| crystal | case | theory | remark | initial-state Zn 1s binding-energy shift (relative to its element's mean in the defect-free film) [eV] | initial-state Zn 1s binding-energy shift (relative to the same atom without the defect) [eV] |
|---|---|---|---|---|---|
| amorphous InGaZnO4 | Zn atom (bonded to 4 O; 3.76 Å from the defect) at an O vacancy holding one H (charge +1; as H on metal; the missing O was bonded to 3 In and 1 Ga; nearest metals In at 2.2 Å, Ga at 2.3 Å, In at 2.3 Å, In at 2.7 Å and Ga at 3.6 Å) | r2SCAN | not checked against measurements; a learned potential made the glass; without the cell's charged background, about 0.2 eV higher per unit of positive charge; with the core hole its sign may differ | -0.21 | -0.01 |
| amorphous 5:1:3 indium-gallium-zinc oxide | Zn atom (bonded to 4 O; 2.47 Å from the defect) at an O vacancy holding two H (charge +2; as one H on metal and a hydroxyl; the missing O was bonded to 3 In and 1 Ga; nearest metals Ga at 1.8 Å, In at 2.3 Å, In at 2.3 Å, In at 2.3 Å and In at 3.5 Å) | r2SCAN | not checked against measurements; a learned potential made the glass; without the cell's charged background, about 0.2 eV higher per unit of positive charge; with the core hole its sign may differ | 0.31 | 0.29 |
| amorphous 4:1:1 indium-gallium-zinc oxide | Zn atom (bonded to 4 O; 3.39 Å from the defect) at an O vacancy holding one H (charge +1; as H on metal; the missing O was bonded to 2 In, 1 Ga and 1 Zn; nearest metals In at 2.1 Å, Ga at 2.1 Å, In at 2.2 Å, Zn at 2.4 Å and Zn at 3.4 Å) | r2SCAN | not checked against measurements; a learned potential made the glass; without the cell's charged background, about 0.2 eV higher per unit of positive charge; with the core hole its sign may differ | 0.20 | -0.15 |
| amorphous 2:1:1 indium-gallium-zinc oxide | Zn atom (with a share of the trapped electrons; neighbours O at 1.92, 2.00 and 2.18 Å; nearest metal Ga at 2.34 Å; 4.05 Å from the defect) at interstitial H (charge -1; as a hydroxyl; nearest metals Ga at 2.4 Å, In at 2.7 Å, In at 2.7 Å, In at 2.8 Å and In at 2.8 Å) | r2SCAN | not checked against measurements; a learned potential made the glass; metals trap two of the electrons, and in HSE06 such forms are almost never as stable as charge +1; without the cell's charged background, about 0.2 eV higher per unit of positive charge; with the core hole its sign may differ | 0.52 | 0.57 |
| amorphous Ga-Zn oxide (Ga:Zn = 1:5) | Zn atom (bonded to 4 O; to 5 O without the defect; 3.46 Å from the defect) at an O vacancy (charge 0; the missing O was bonded to 4 Zn; nearest metals Zn at 1.4 Å, Zn at 1.9 Å, Zn at 1.9 Å, Ga at 3.3 Å and Zn at 3.5 Å) | r2SCAN | not checked against measurements; a learned potential made the glass; with the core hole its sign may differ | 0.49 | 0.10 |
| non-crystalline In-Zn oxide of metal composition In:Zn = 1:3 | Zn atom (bonded to 4 O; 2.69 Å from the defect) at an O vacancy holding two H (charge 0; as two H on metals; the missing O was bonded to 1 In and 3 Zn; nearest metals Zn at 1.9 Å, Zn at 2.1 Å, Zn at 2.2 Å, In at 2.3 Å and Zn at 3.0 Å) | r2SCAN | not checked against measurements; a learned potential made the glass; with the core hole its sign may differ | -0.23 | -0.01 |
| amorphous 1:2:1 indium-gallium-zinc oxide | Zn atom (bonded to 5 O; to 4 O without the defect; 3.95 Å from the defect) at an O vacancy holding two H (charge 0; as two H on metals; the missing O was bonded to 1 In, 2 Ga and 1 Zn; nearest metals Zn at 1.9 Å, Ga at 2.0 Å, In at 2.2 Å, Ga at 3.0 Å and Ga at 3.2 Å) | r2SCAN | not checked against measurements; a learned potential made the glass; includes a lasting rearrangement of the glass; with the core hole its sign may differ | -0.35 | -0.77 |
| amorphous 1:3:6 indium-gallium-zinc oxide | Zn atom (bonded to 4 O; 3.62 Å from the defect) at an O vacancy holding one H (charge +1; as H on metal; the missing O was bonded to 2 Ga and 1 Zn; nearest metals Ga at 1.8 Å, Zn at 2.3 Å, Ga at 2.3 Å, Zn at 3.1 Å and Ga at 3.1 Å) | r2SCAN | not checked against measurements; a learned potential made the glass; without the cell's charged background, about 0.2 eV higher per unit of positive charge; with the core hole its sign may differ | -0.07 | 0.03 |
| amorphous 1:1:2 indium-gallium-zinc oxide | Zn atom (bonded to 4 O; to 5 O without the defect; 2.32 Å from the defect) at interstitial H (charge +1; as a hydroxyl; nearest metals Zn at 2.3 Å, Zn at 2.6 Å, Zn at 2.6 Å, In at 2.7 Å and In at 2.8 Å) | r2SCAN | not checked against measurements; a learned potential made the glass; without the cell's charged background, about 0.2 eV higher per unit of positive charge; with the core hole its sign may differ | 0.45 | 0.12 |
| amorphous In-Ga-Zn oxide (In:Ga:Zn = 4:2:3) | Zn atom (bonded to 4 O; to 5 O without the defect; 2.34 Å from the defect) at an O vacancy (charge +2; the missing O was bonded to 1 In, 1 Ga and 2 Zn; nearest metals Zn at 2.3 Å, Zn at 2.3 Å, Ga at 2.9 Å, Ga at 3.2 Å and In at 3.7 Å) | r2SCAN | not checked against measurements; a learned potential made the glass; includes a lasting rearrangement of the glass; without the cell's charged background, about 0.2 eV higher per unit of positive charge; with the core hole its sign may differ | 0.37 | 0.10 |
| amorphous 2:2:1 indium-gallium-zinc oxide | Zn atom (neighbours O at 1.98, 1.99 and 2.23 Å; H at 1.65 Å; nearest metal Ga at 3.10 Å; 1.65 Å from the defect) at interstitial H (charge -1; as H on metal; nearest metals Zn at 1.6 Å, In at 2.0 Å, In at 3.3 Å, Ga at 3.4 Å and In at 3.6 Å) | r2SCAN | not checked against measurements; a learned potential made the glass; usually not the lowest form at this charge; includes a lasting rearrangement of the glass; without the cell's charged background, about 0.2 eV higher per unit of positive charge; with the core hole its sign may differ | 0.55 | 0.08 |
| amorphous In-Ga-Zn oxide (In:Ga:Zn = 1:1:4) | Zn atom (bonded to 5 O; 3.71 Å from the defect) at an O vacancy holding one H (charge -1; as H on metal; the missing O was bonded to 2 Ga and 1 Zn; nearest metals Ga at 1.8 Å, Zn at 1.9 Å, Ga at 2.7 Å, Ga at 3.1 Å and Ga at 3.4 Å) | r2SCAN | not checked against measurements; a learned potential made the glass; it may ionize in a larger cell; metals trap two of the electrons, and in HSE06 such forms are almost never as stable as charge +1; without the cell's charged background, about 0.2 eV higher per unit of positive charge; with the core hole its sign may differ | -0.47 | 0.11 |